Simulation summary

* orthorhombic La2ZnAl3 intermetallic (Fmmm): DFT-r2SCAN resistivity times mean free path along worst axis 25.0 ×10⁻¹⁶ Ω m²
* monoclinic Sc5Ni2Ga5 intermetallic (C2/m): DFT-r2SCAN resistivity times mean free path along worst axis 21.2 ×10⁻¹⁶ Ω m²
* monoclinic Ag6ZnAl5 intermetallic (C2/m): DFT-r2SCAN resistivity times mean free path along worst axis 13.1 ×10⁻¹⁶ Ω m²
* orthorhombic manganese nitride (MnN) (Pmmn): DFT-r2SCAN resistivity times mean free path along worst axis 55.7 ×10⁻¹⁶ Ω m²
* La3MnS6 (Cmc21): r2SCAN+rVV10 resistivity times mean free path along worst axis 580 ×10⁻¹⁶ Ω m², spin polarisation of current 100 %
* Sc3Rh2PdGa3 (P-62m): DFT-r2SCAN resistivity times mean free path along worst axis 15.8 ×10⁻¹⁶ Ω m²
* tetragonal Pd15In4Bi intermetallic (P4/mmm): DFT-r2SCAN resistivity times mean free path along worst axis 24.8 ×10⁻¹⁶ Ω m²
* rhombohedral Ta3MnFe8 intermetallic (R3m): DFT-r2SCAN resistivity times mean free path along worst axis 19.6 ×10⁻¹⁶ Ω m², spin polarisation of current 3 %
* Mn3P2 (Pnma): DFT-r2SCAN resistivity times mean free path along worst axis 56.4 ×10⁻¹⁶ Ω m²
* trigonal B2Ca3Pt9Si (P-3m1): DFT-r2SCAN resistivity times mean free path along worst axis 24.0 ×10⁻¹⁶ Ω m²
* orthorhombic Ba2SrCu intermetallic (Cmcm): r2SCAN+rVV10 resistivity times mean free path along worst axis 38.2 ×10⁻¹⁶ Ω m², spin polarisation of current 13 %
* hexagonal CuZn3 intermetallic (P6_3/mmc): DFT-r2SCAN resistivity times mean free path along worst axis 8.78 ×10⁻¹⁶ Ω m²
* tetragonal AuGa2Li2Mg2Pd (P-4m2): DFT-r2SCAN resistivity times mean free path along worst axis 11.9 ×10⁻¹⁶ Ω m²
* monoclinic yttrium gallium germanide (Y4Ga5Ge2) (P2/m): DFT-r2SCAN resistivity times mean free path along worst axis 21.4 ×10⁻¹⁶ Ω m²
* hexagonal C3STi4 (P6_3/mmc): DFT-r2SCAN resistivity times mean free path along worst axis 39.1 ×10⁻¹⁶ Ω m²
* Y3MgAg3In2 (Amm2): DFT-r2SCAN resistivity times mean free path along worst axis 29.3 ×10⁻¹⁶ Ω m²